{"compound": "ionization equilibrium [Sc(C6H6O7)(H2O)4]⁺ ⇌ H⁺ + [Sc(C6H5O7)(H2O)4] in aqueous media", "system": "ligand, in any protonation state: citrate", "method": "ωB97M-V/C-PCM//B3LYP-D4 with no outer waters and a literature proton hydration energy", "remark": "the same calculation in ωB97M-V/SMD missed its lab check", "pKa value at 25 °C": -1.8}
{"compound": "dissociation of aqueous [Zr(C2H4NO2)2(OH)2(H2O)] into H⁺ and [Zr(C2H4NO2)2(OH)3]⁻", "system": "ligand, in any protonation state: glycinate", "method": "PBE0-D3(BJ)/SMD//B3LYP-D4 with no outer waters and a literature proton hydration energy", "remark": "the same calculation in ωB97M-V/SMD missed its lab check; the method's mean absolute error on like measurements is 4.1 log units", "pKa value at 25 °C": 7.7}